According to PBE, orthorhombic AsTaO₄ (Pnna, no. 52) (remark: doubtful) has a hole mass (harmonic mean over directions) of 5.918 m_e.
According to PBE+D3(BJ), CdHg3I2Br6 (Pmm2) has a hole mass (harmonic mean over directions) of 0.632 m_e and an energy of mixing from CdHg3I8 and CdHg3Br8 in the Pmm2 structure of -3.525 meV/atom.
According to r²SCAN+rVV10, rhombohedral In₂SeS (R3m, no. 160) has a hole mass (harmonic mean over directions) of 0.238 m_e.
According to PBEsol+D3(BJ), monoclinic HgCdZnMgSe₄ (Pm, no. 6) has a hole mass (harmonic mean over directions) of 0.597 m_e.
At the LDA level, monoclinic B₄PN₃ (Cm, no. 8) shows a hole mass (harmonic mean over directions) of 0.341 m_e, a shear modulus (Hill average) of 266.7 GPa, a Young's modulus (Hill average) of 615.9 GPa, a highest zone-centre vibration of the computed cell of 1097 cm⁻¹, an energy of mixing from BN and BP in the P63mc structure of 481.7 meV/atom and a Poisson's ratio (Hill average) of 0.155.
According to PBE+D3(BJ), a sheet of beta-gallium(II) sulfide (1 monolayer) (remark: doubtful) has a hole mass (harmonic mean over directions) of 3.530 m_e.
According to r2SCAN, monoclinic Hg₃ZnCd₂Mg₂Te₈ (Cm, no. 8) has a hole mass (harmonic mean over directions) of 0.195 m_e and an energy of mixing from MgCdHg2Te4 and MgCdZn2Te4 in the Pmm2 structure of 1.318 meV/atom.
According to PBE+D3(BJ), monoclinic ZrHf₂S₆ (C2/m, no. 12) has a hole mass (harmonic mean over directions) of 0.638 m_e.
According to optB88-vdW, a sheet of Pb8SeS7 has a hole mass (harmonic mean over directions) of 0.195 m_e.
According to r²SCAN+rVV10, rhombohedral BiSbI₆ (R3, no. 146) has a hole mass (harmonic mean over directions) of 1.352 m_e.
At the r²SCAN+rVV10 level, tetragonal AlB₂P₃ (I4̄m2, no. 119) shows a hole mass (harmonic mean over directions) of 0.310 m_e.
At the PW91 level, orthorhombic Zn₂CaSr₃N₄ (Amm2, no. 38) (remark: doubtful) shows a hole mass (harmonic mean over directions) of 0.826 m_e.
According to TPSS, a sheet of 3R-MoSe2 (R3m) (4 layers) has a hole mass (harmonic mean over directions) of 0.871 m_e.
At the LDA level, AlGa3SeS3 (P3m1) shows a hole mass (harmonic mean over directions) of 0.373 m_e.
According to PBE, tetragonal barium tellurate (BaTeO₄) (I4₁/a, no. 88) (remark: doubtful) has a hole mass (harmonic mean over directions) of 3.241 m_e.
According to LDA, rhombohedral ZnGaAlO₄ (R3m, no. 160) (remark: doubtful) has a hole mass (harmonic mean over directions) of 1.233 m_e.
At the revPBE+D3 level, cubic Al₄ZnMgO₈ (F4̄3m, no. 216) (remark: doubtful) shows a hole mass (harmonic mean over directions) of 1.062 m_e.
According to PBEsol, GeSn2N4 (I-42d) (remark: doubtful) has a hole mass (harmonic mean over directions) of 1.284 m_e.
According to r2SCAN, CsRbScInF6 (F-43m) has a hole mass (harmonic mean over directions) of 1.323 m_e.
At the LAK level, rhombohedral Zr₄YLa₃O₁₄ (R3̄m, no. 166) (remark: doubtful) shows a hole mass (harmonic mean over directions) of 0.881 m_e.
At the r2SCAN level, tetragonal Ti₄Sr₂PbBaO₁₂ (P4/mmm, no. 123) (remark: doubtful) shows a hole mass (harmonic mean over directions) of 1.332 m_e.
At the rev-vdW-DF2 level, a sheet of orthorhombic MoWO₆ (Pmn2₁, no. 31) (1 monolayer) shows a hole mass (harmonic mean over directions) of 1.207 m_e.
According to vdW-DF-C09, orthorhombic TaAlLi₄O₆ (Amm2, no. 38) has a hole mass (harmonic mean over directions) of 2.012 m_e.
At the PBE+rVV10L level, monoclinic Ga₃AlIn₄S₄Se₄ (Pm, no. 6) shows a hole mass (harmonic mean over directions) of 0.259 m_e.
At the PW91 level, Cs2SnPbCl3Br3 (Pm) shows a hole mass (harmonic mean over directions) of 0.209 m_e and an energy of mixing from Cs2Pb2Cl3Br3 and Cs2Sn2Cl3Br3 in the Amm2 structure of 0.617 meV/atom.
According to PBE+D3(BJ), a sheet of monoclinic Mo₂WS₂Se₄ (Cm, no. 8) (2-layer slab) has a hole mass (harmonic mean over directions) of 1.160 m_e.
According to PBEsol, rhombohedral cadmium zirconate (CdZrO₃) (R3c, no. 161) has a hole mass (harmonic mean over directions) of 2.267 m_e.
According to BLYP, trigonal Pb₃S₂Se (P3̄m1, no. 164) (remark: doubtful) has a hole mass (harmonic mean over directions) of 0.120 m_e.
According to PBEsol, monoclinic Ga₂Al₂PAs₂Sb (Cm, no. 8) has a hole mass (harmonic mean over directions) of 0.160 m_e, a shear modulus (Hill average) of 39.05 GPa, a Young's modulus (Hill average) of 98.27 GPa, a highest zone-centre vibration of the computed cell of 385.8 cm⁻¹ and an energy of mixing from Ga4PAs2Sb and Al4PAs2Sb in the Cm structure of 12.13 meV/atom.
According to MS2, triclinic Cd₁₂S₁₀TeSe (P1, no. 1) has a hole mass (harmonic mean over directions) of 0.404 m_e.
According to PBEsol, rhombohedral CdZnC₂O₆ (R3̄, no. 148) has a hole mass (harmonic mean over directions) of 1.698 m_e and an energy of mixing from CdCO3 and ZnCO3 in the R-3c structure of -0.594 meV/atom.
At the PBE level, triclinic ZrGeSi₄N₈ (P1, no. 1) (remark: doubtful) shows a hole mass (harmonic mean over directions) of 1.545 m_e.